| crystal | space group | system | functional | ΔV on adding one He atom [Å3] | change in total magnetic moment of the cell on adding one He atom [μ_B] |
|---|---|---|---|---|---|
| monoclinic C5Nb6 | - | interstitial He atom | DFT (r2SCAN) | 5.7 | 0.00 |
| NbW5 | Cmmm | interstitial He | DFT (r2SCAN) | 6.2 | 0.00 |